First-principles data

MgHfRhPt [F-43m] by DFT-r2SCAN → states at the Fermi level per eV per atom of its element (Hf 5d) 0.55, states at the Fermi level per eV per atom of its element (Rh 4d) 0.73, states at the Fermi level per eV per atom of its element (Pt 5d) 0.37
Cs2CaSnCl6 [Fm-3m] by r2SCAN with spin–orbit coupling → valence spin splitting 0.00 meV, valence spin splitting coefficient α 0.00 eV Å, conduction spin splitting 0.00 meV, conduction spin splitting coefficient α 0.00 eV Å